Task: estimate the optB88-vdW//r2SCAN+rVV10 result for the reaction InCp → C5H4In* + H* (by C-H scission; InCp = (cyclopentadienyl)indium) at a full inhibitor layer of butanethiol (bound by BuSH → C4H9S* + ½ H2; 5.9 per nm²), less one molecule per cell, on bare Mo(110) (1.54 nm² cell) (remark: not checked against measurements).
Answer: energy change of reaction from isolated reactants to adsorbed products -0.85 eV

Q: What does optB88-vdW//r2SCAN+rVV10 give for the reaction SiMe2Cl2 → C2H5Cl2Si* + H* (by C-H scission; SiMe2Cl2 = dichlorodimethylsilane) on clean Cu(111) surface (lateral cell area: 0.88 nm²) (remark: not checked against measurements)?
A: The reaction energy from the separated reactants to the adsorbed products, with the surface annealed is 0.21 eV.

Task: estimate the optB88-vdW//r2SCAN+rVV10 result for the reaction Ge2H6 → GeH3* + GeH3* on a-HfO2 (6.7 OH/nm²) (lateral cell area: 1.19 nm²) (remark: not checked against measurements; one patch of a glass that a learned potential made).
Answer: reaction energy from the separated reactants to the adsorbed products, with the surface annealed -0.05 eV

Task: estimate the RPBE//r2SCAN+rVV10 result for the reaction EtI → C2H4I* + H* (by C-H scission, with the H going to the surface's N; EtI = iodoethane) on bare TiN(100) (1.16 nm² cell) (remark: not checked against measurements).
Answer: energy change of reaction from isolated reactants to adsorbed products 1.34 eV

Q: What does r2SCAN+rVV10 give for the reaction Hf(NMe2)4 → C8H23HfN4* + H* (by C-H scission; Hf(NMe2)4 = tetrakis(dimethylamido)hafnium) at a full inhibitor layer of butylsilane (bound by SiH3(nBu) → SiC4H11* + ½ H2; 4.7 per nm²) on bare W(110) (1.48 nm² cell) (remark: not checked against measurements; a product has no bond to the surface, and might desorb)?
A: The energy change of reaction from isolated reactants to adsorbed products is 1.12 eV.

Task: estimate the rev-vdW-DF2//r2SCAN+rVV10 result for the reaction MoCl5 → MoCl4* + Cl* (opening one of the surface's Si-Si bonds) on (110) face of silicon in which every outermost atom carries one hydrogen atom (lateral cell area: 1.25 nm²) (remark: not checked against measurements; other bonds change too).
Answer: energy change of reaction from isolated reactants to adsorbed products 0.08 eV

Q: What does optB88-vdW//r2SCAN+rVV10 give for the reaction C4H11O3Si* + H2 → Si(nBu)(OH)3 + H* at a full inhibitor layer of butyltrihydroxysilane (bound by Si(nBu)(OH)3 → SiC4H11O3* + ½ H2; 5.1 per nm²) on clean Ru(0001) surface (lateral cell area: 1.57 nm²) (remark: r2SCAN+rVV10 missed its lab check on layers' densities and losses; other bonds change too)?
A: The energy change of reaction from isolated reactants to adsorbed products is 0.34 eV, the ΔE, separated reactants → separated products is 1.82 eV and the reaction energy for desorption of the gaseous product is 1.48 eV.

Task: estimate the optB88-vdW//r2SCAN+rVV10 result for the reaction O-H* + MoCl5 → O-MoCl4* + HCl at a full inhibitor layer of octylphosphonic acid (bound by OctPO3H2 + OH* → PC8H18O3* + H2O; 4.1 per nm²), less one molecule per cell, on a-SiO2 (4.1 OH/nm²) (lateral cell area: 1.45 nm²) (remark: not checked against measurements; one patch of a glass that a learned potential made; the reference layer relaxed to a lower form; the slab has a lower form).
Answer: energy change of reaction from isolated reactants to adsorbed products -0.93 eV

Task: estimate the rev-vdW-DF2//r2SCAN+rVV10 result for the reaction GeCl4 → GeCl3* + Cl* (opening one of the surface's Si-Ge bonds) on (2×1)-reconstructed Si0.5Ge0.5(100) with each dimer atom capped by one Cl (lateral cell area: 1.22 nm²) (remark: not checked against measurements; one random arrangement of the alloy).
Answer: energy change of reaction from isolated reactants to adsorbed products 0.68 eV

Task: estimate the r2SCAN+rVV10 result for the reaction O-[C4H12NSi]* + Ru(EtCp)2 → O-Ru(EtCp)* + [C4H12NSi]EtCp (Ru(EtCp)2 = bis(ethylcyclopentadienyl)ruthenium) at a full inhibitor layer of bis(dimethylamino)dimethylsilane (bound by SiMe2(NMe2)2 + H* → SiC4H12N* + C2H7N; 2.0 per nm²), less one molecule per cell, on amorphous MoO3 surface bearing 4.1 OH groups per square nanometer, a model of the native oxide on Mo metal (lateral cell area: 1.46 nm²) (remark: not checked against measurements; one patch of a glass that a learned potential made).
Answer: energy change of reaction from isolated reactants to adsorbed products 1.59 eV and ΔE, separated reactants → separated products 2.78 eV

Task: estimate the HSE06-D3(BJ)//r2SCAN+rVV10 result for the reaction N-H* + Ru(EtCp)2 → N-Ru(EtCp)* + EtCpH (Ru(EtCp)2 = bis(ethylcyclopentadienyl)ruthenium) at a full inhibitor layer of 1,2-ethanedithiol (bound by ethanedithiol + NH2* → C2H5S2* + NH3; 3.4 per nm²), less one molecule per cell, on amorphous Si3N4 with 4.3 NH2 and 4.3 NH per nm² (1.16 nm² cell) (remark: not checked against measurements; its edge-sharing tetrahedra may be unusually reactive; one patch of a glass that a learned potential made; the reference layer relaxed to a lower form; the slab has a lower form).
Answer: energy change of reaction from isolated reactants to adsorbed products 1.35 eV

Q: What does rev-vdW-DF2//r2SCAN+rVV10 give for the reaction HfCp(NMe2)3 → Hf(C5H5)(NMe2)2* + NMe2* (HfCp(NMe2)3 = (cyclopentadienyl)tris(dimethylamido)hafnium) on clean Ir(111) surface (lateral cell area: 1.02 nm²) (remark: not checked against measurements; the path is probably at a poor site)?
A: The reaction energy from the separated reactants to the adsorbed products, with the surface annealed is -2.82 eV.

Task: estimate the r2SCAN+rVV10 result for the reaction O-H* + Mo(NMe2)4 → O-Mo(NMe2)3* + HNMe2 (Mo(NMe2)4 = tetrakis(dimethylamido)molybdenum) on amorphous WO3 with an OH density of 4.1 nm⁻², as a model of native W oxide (lateral cell area: 1.46 nm²) (remark: not checked against measurements; one patch of a glass that a learned potential made).
Answer: energy change of reaction from isolated reactants to adsorbed products -2.46 eV, ΔE, separated reactants → separated products -1.44 eV, overall energy change from isolated reactants to isolated products (with annealing of the surface) -1.55 eV and reaction energy for desorption of the gaseous product 1.01 eV